{"formula": "monoclinic Fe12Ir2AlSn", "sg": "P2/m, No. 10", "xc": "TM", "remark": "doubtful: it includes the strain energy of another functional's geometry", "ΔEf [eV/atom]": -0.05}
{"formula": "monoclinic SnGe7Se8", "sg": "Pm, No. 6", "case": "In substituting for Ge (InGe) (site 5 of 7), 1 of 14 replaced", "xc": "HSE06", "calculated largest Eg near the Fermi energy [eV]": 0.887, "calculated HOMO-LUMO gap [eV]": 0.000}
{"formula": "monoclinic GaVO4", "sg": "C2/m, No. 12", "case": "(001) surface, 12.4 Å thick film", "xc": "r²SCAN+D3(BJ)-ATM", "γ_surf [J/m2]": 0.55}
{"formula": "orthorhombic UMnO4", "sg": "Imma, No. 74", "case": "neutral missing U atom (VU), supercell size: 24 atoms", "xc": "GGA-PBEsol", "remark": "doubtful: the result may have an error that comes from the set-up or the analysis", "mean outward NN displacement Δr around the defect [Å]": 0.168, "maximum atomic displacement in the host lattice [Å]": 0.311}
{"formula": "triclinic Ba4Zn2AsP3", "sg": "P1, No. 1", "xc": "r²SCAN", "calculated band gap [eV]": 0.45}
{"formula": "tetragonal Hf2SiGeO8", "sg": "I-4m2, No. 119", "xc": "r²SCAN", "ΔEf [eV/atom]": -3.20}
{"formula": "MnFe3PtNi3", "sg": "P4mm", "case": "(110) surface, 3.7 Å film", "xc": "GGA-PBEsol", "γ_surf [J/m2]": 2.46}
{"formula": "rhombohedral Mo4C3", "sg": "R3m, No. 160", "case": "neutral missing Mo atom (VMo) (site 1 of 4), supercell size: 28 atoms", "xc": "HSE06", "density of electronic states g(E) within roughly 0.4 eV on either side of the Fermi level [states/eV per atom]": 0.432}